| compound | symmetry | system | method | mean distance to the nearest neighbour [Å] | distance between the film's outermost nuclei [Å] | shortest distance between two atoms [Å] |
|---|---|---|---|---|---|---|
| Cd3STe2 | P3m1 | (11-20) slab, 11.1 Å film | DFT-HSE06 | 2.655 | 9.754 | 2.468 |
| Ni5Pd | P-62m | (10-10) slab, 15.1 Å film | DFT-PBEsol | 2.431 | 13.62 | 2.336 |
| Ag2GeSr2 | C2/c | (010) slab, 6.0 Å film | DFT-r2SCAN | 2.875 | 4.995 | 2.645 |
| MgPd4Sc2Sn | R-3m | (11-20) slab, 6.8 Å film | DFT-r2SCAN | 2.715 | 4.858 | 2.655 |
| PtAl4Si | R-3m | (10-10) surface, 4.9 Å film | DFT-r2SCAN | 2.445 | 3.933 | 2.355 |
| Co3PtPd2 | C2/m | (100) surface, 10.9 Å film | DFT-r2SCAN | 2.499 | 9.273 | 2.440 |
| Bi2SO6 | C2/c | (001) surface, 7.8 Å film | DFT-HSE06 | 1.755 | 6.737 | 1.456 |
| Sc6Zr2Ag | P-62m | (10-10) surface, 7.3 Å film | DFT-r2SCAN | 2.939 | 5.386 | 2.778 |